* fluorinated β-Ga2O3(010) (terminal F 2.9 nm⁻², bridging F 8.7 nm⁻²), Cl atom (bonded to 2 Ga of the surface) of reacted HfCl4 (split into Cl3Hf (on F and Ga) and Cl (on Ga)), coverage = 0.73/nm2: HSE06 ΔSCF on r2SCAN+rVV10 geometries (remark: not checked against measurements; the surface is metastable, as it has a lower form; other products may be lower) Cl 2p3/2 binding energy shift relative to Cl bonded to Hf in gas-phase HfCl4 -0.13 eV
* hydroxylated m-HfO2(-111) termination (per nm²: 2.3 terminal OH, 2.3 μ-OH, 2.3 H2O), Cl atom (bonded to Mo) of intact adsorbed MoO2Cl2, coverage = 0.76/nm2: PBEsol ΔSCF on r2SCAN+rVV10 geometries (remark: not checked against measurements; a bond of the surface opens) Cl 2p3/2 binding energy shift relative to Cl bonded to Mo in gas-phase MoO2Cl2 -2.80 eV
* bare CoSi2(111), ending in a Si-Co-Si trilayer, Cl atom (bonded to Mo) of intact adsorbed MoCl5, coverage 0.91 per nm²: r2SCAN ΔSCF on r2SCAN+rVV10 geometries (remark: not checked against measurements; at best metastable, as a reacted form is lower; a charge-transfer final state, so the main line may lie higher) BE(Cl 2p3/2) + Φ(adsorbate-free surface) − BE(Cl 2p3/2, Cl bonded to H in HCl gas) -4.86 eV, electronic relaxation part of the work-function-corrected chlorine 2p3/2 XPS shift vs. Cl attached to H in HCl vapour (Φ of the adsorbate-free surface added) -3.90 eV
* bare, unpassivated (10-10) AlN, Cl atom (bonded to 2 Al of the surface) of reacted TaCl5 (split into Cl4Ta (on Al and N) and Cl (on Al)), coverage = 1.08/nm2: r2SCAN ΔSCF on r2SCAN+rVV10 geometries (remark: not checked against measurements; other products may be lower) Cl 2p3/2 core-level shift vs. the mean of the 5 Cl atoms bonded to Ta in gas-phase TaCl5 -2.38 eV, initial-state part of the Cl 2p3/2 BE shift, referenced to Cl bonded to Ta in gaseous TaCl5, mean over 5 such atoms -1.45 eV, ΔE_FS(Cl 2p3/2) relative to the mean over 5 Cl atoms bonded to Ta in gaseous TaCl5 -0.93 eV
* clean (101)-oriented anatase-type TiO2 surface, Cl atom (bonded to Ti, and to Ti of the surface; one of 3 alike) of intact adsorbed TiCl4, coverage = 0.86/nm2: PBEsol ΔSCF on r2SCAN+rVV10 geometries (remark: not checked against measurements) Cl 2p3/2 binding energy shift relative to Cl bonded to Ti in gas-phase TiCl4 -2.31 eV
* bare NiAl(110), Cl atom (bonded to W, and to Al of the surface; Cl-W 2.47 Å, Cl-surface Al 2.34 Å; one of 2 alike) of intact adsorbed WCl6, coverage 1.08 per nm²: RPBE ΔSCF on r2SCAN+rVV10 geometries (remark: not checked against measurements; partly dissociated, with a bond stretched by over 18%; may be in another magnetic state; at best metastable, as a reacted form is lower) BE(Cl 2p3/2) + Φ(adsorbate-free surface) − BE(Cl 2p3/2, Cl bonded to W in WCl6 gas) -2.20 eV
* bare, unpassivated (110) GaAs, Cl atom (bonded to Al, and to Ga of the surface) of intact adsorbed AlMe2Cl, coverage = 0.74/nm2: HSE06 ΔSCF on r2SCAN+rVV10 geometries (remark: not checked against measurements) ΔBE Cl 2p3/2 vs. gaseous AlMe2Cl reference (Cl bonded to Al) -1.35 eV
* gaseous dichlorosilane (SiH2Cl2), Cl atom (bonded to Si; one of 2 alike), isolated molecule: CCSD(T) with a fixed core hole on r2SCAN+rVV10 geometries Cl 2p3/2 binding energy shift relative to Cl bonded to H in gas-phase HCl -0.89 eV
* clean Cu(111) surface, Cl atom (bonded to Si) of intact adsorbed SiCl3, coverage = 1.14/nm2: RPBE ΔSCF on r2SCAN+rVV10 geometries (remark: not checked against measurements) BE(Cl 2p3/2) + Φ(adsorbate-free surface) − BE(Cl 2p3/2, Cl bonded to H in HCl gas) -3.71 eV
* TiN(111), with a full layer of NH in the places of the next N, Cl atom (in BCl2; bonded to B; accepting 2 H bonds from N; one of 2 alike) of the adsorbed product of the step N-H* + BCl3 → N-BCl2* + HCl, coverage 1.08 per nm²: r2SCAN ΔSCF on r2SCAN+rVV10 geometries (remark: not checked against measurements; an idealized termination; the product may have lower forms; the hole is probably overscreened in this small cell) BE(Cl 2p3/2) + Φ(adsorbate-free surface) − BE(Cl 2p3/2, Cl bonded to B in BCl3 gas) -4.16 eV, electronic relaxation part of the work-function-corrected chlorine 2p3/2 XPS shift vs. Cl attached to B in BCl3 vapour (Φ of the adsorbate-free surface added) -2.12 eV
* pristine (0001) facet of hexagonal-phase La2O3, Cl atom (bonded to 2 La of the surface; accepting an H bond from O) of reacted HCl (split into Cl (on La) and H (on O)), coverage = 0.83/nm2: r2SCAN ΔSCF on r2SCAN+rVV10 geometries (remark: not checked against measurements; other products may be lower; a little less sure, as it converged slowly) Cl 2p3/2 binding energy shift relative to Cl bonded to H in gas-phase HCl -4.89 eV, core-hole screening part of the Cl 2p3/2 CLS relative to Cl bonded to H in an isolated HCl molecule -2.59 eV
* wurtzite ZnO(10-10) fluorinated to 11.9 F/nm², Cl atom (in BCl2; bonded to B; one of 2 alike) of reacted BCl3 (split into BCl2 (on O) and Cl (on Zn)), coverage = 0.75/nm2: HSE06 ΔSCF on r2SCAN+rVV10 geometries (remark: not checked against measurements; the surface is metastable, as it has a lower form; other products may be lower) Cl 2p3/2 binding energy shift relative to Cl bonded to B in gas-phase BCl3 -0.38 eV